Crystal & Space group & System & Theory & Formation enthalpy [eV/atom] \\
\hline
Mn2P & P-62m, #189 & spins ferromagnetic & AM05 & -0.60 \\
ScLaCuO4 & I4mm, #107 & - & DFT-PBEsol & -2.48 \\